DFT results

Cl-terminated Si(100)-(2×1), one Cl per dimer atom, etch step (*Ge)(*Si)SiCl2 + HCl(g) → (*Si)SiCl3 + *GeH (HCl breaking the Si-Ge back bond; once the site has reacted with 1 Cl2; Ge in place of one of the site's Si neighbours), 1.18 nm² cell by r2SCAN+rVV10 (remark: includes the strain of a crowded layer) => d(Si–Cl) of the new bond in the product 2.04 Å, d(Ge–H) of the new bond in the product 1.53 Å